Simulation summary

Calculations on the band of the O-H stretch of weakly hydrogen-bonded OH bonded to Si (3 modes per cell) at the reacting site after the step O-SiMe3* + Si2Cl6 → O-Si(SiCl3)Cl2* + SiMe3Cl (earlier: SiMe3(NMe2) binds at O-H and loses NMe2 as HNMe2; SiCl3 = trichlorosilyl) on α-cristobalite SiO2(101) with 4.9 single silanols per nm² (1.6 nm² cell) with GGA-PBEsol (remark: not checked against measurements; the product may have lower forms; rough, from few k-points) yield a sum of the two in-plane components of the infrared intensity per cell of 1200 km/mol.